Cu2CrSiSe4 [Fmm2] was studied in MACE-MPA-0 (machine-learned potential), where its volume equals 22.1 Å³/atom.
Within GGA-PBEsol, V2WRh [P4/mmm] is found to have a volume of 13.8 Å³/atom.
Sb4As2S3 [C2/m] was studied in r²SCAN (remark: doubtful: it relaxed to a cell whose proportions differ from the given one's by over 8%), where its volume equals 27.1 Å³/atom.
CdAlBiTe [Cm] was studied in HSE, where its volume equals 33.5 Å³/atom.
Li9SiGe2 [Immm] was studied in optPBE-vdW, where its volume equals 14.9 Å³/atom.
Ir3Co2 [R-3m] was studied in PET-OMat-S (machine-learned potential), where its volume equals 13.2 Å³/atom.
RuPb2 [P4/mmm] was studied in PET-OMAD-S (machine-learned potential), where its volume equals 23.6 Å³/atom.
Within GGA-PBEsol, ScHfP2 [I41/amd] is found to have a volume of 17.6 Å³/atom.
ordered Rb2S0.5Se0.5 [P4/mmm] was studied in HSE, where its volume equals 41.5 Å³/atom.
Ti2Br5I [Amm2] was studied in r2SCAN+D3(BJ), where its volume equals 29.7 Å³/atom.
Within PET-MAD-S 1.6 (machine-learned potential), TiMo3 [P21/m] is found to have a volume of 15.8 Å³/atom.
Within LDA, CdTaNbO6 [Cm] is found to have a volume of 12.9 Å³/atom.
Within r²SCAN, MgCdHg3Te5 [Imm2] is found to have a volume of 35.1 Å³/atom.
ScAgO2 [P63/mmc] was studied in GGA-PBEsol, where its volume equals 13.5 Å³/atom.
Within r²SCAN, Mg4ZnSn3 [P4/mmm] is found to have a volume of 22.0 Å³/atom.
Within r²SCAN, Ca2WO5 [C2] is found to have a volume of 15.1 Å³/atom.
Within HSE, Ir4MgCd2Si [Amm2] is found to have a volume of 15.0 Å³/atom.
Within vdW-DF3-opt1, SbH4Br [P4/nmm] is found to have a volume of 14.5 Å³/atom.
Mg4NiRhCo2Sb4 [I222] was studied in GGA-PBEsol, where its volume equals 18.2 Å³/atom.
Within r²SCAN, InAl2BP4 [Amm2] is found to have a volume of 19.4 Å³/atom.
Ta4Re3Ir [Pmmm] was studied in r²SCAN, where its volume equals 16.2 Å³/atom.
Within SevenNet-l3i5+D3(BJ) (machine-learned potential), Sr2Ca2SbBiO [I4mm] is found to have a volume of 27.7 Å³/atom.
Mg4ZnS4Te [Cm] was studied in MACE-MPA-0 (machine-learned potential), where its volume equals 24.5 Å³/atom.
Within GGA-PBEsol, KLi2LaI6 [R3] is found to have a volume of 37.2 Å³/atom.